Within HSE06-D3(BJ) on r²SCAN+rVV10 geometries, a bilayer of WSSe (S-W-Se from the bottom) on MoSe2 sliding from AbA BaB to AbA CbC stacking (sites lettered from the bottom, anions in capitals, strained to a common lattice) (remark: not checked against measurements) is found to have a change in electrostatic potential difference across the slab (vacuum above minus vacuum below) of -11.4 mV and a half the magnitude of the change in 2D out-of-plane polarization on switching of 0.050 pC/m.
An In atom (bonded to 6 O; 2.72 Å from the defect) at interstitial H (charge +1; as a hydroxyl; nearest metals Ga at 2.3 Å, Ga at 2.6 Å, In at 2.7 Å, Ga at 2.9 Å and Ga at 3.1 Å) in low-density amorphous InGaZnO4 (4.75 g/cm³) was studied in HSE06 on r²SCAN geometries (remark: such values missed their lab check, which had only other elements; a learned potential made the glass; includes a lasting rearrangement of the glass), where its QCC C_Q for In-115 equals -67 MHz.